Computed values

We ran r2SCAN+D3(BJ) on aluminium phosphide (P4₂/mnm, #136) and found that its total energy per atom referenced to the zinc-blende (B3) structure is 78.97 meV atom⁻¹.